When Ca4Pt4Si3Ge (space group R3) is calculated with LDA (remark: doubtful: it includes the strain energy of another functional's geometry), the mixing energy relative to CaPtSi and CaPtGe in the P213 structure is -3.169 meV atom⁻¹.